Calculations on monoclinic Ti2O3S (space group Cm) with r²SCAN yield a density of 3.40 g/cm³, an energy above competing phases of 27 meV/atom, a cohesive energy of 6.32 eV/atom and a states at Fermi level of 0.00 per eV per atom.

Calculations on orthorhombic YbAg2 (space group Imma) with r²SCAN yield a shear modulus of 20 GPa and a Young's modulus of 54 GPa.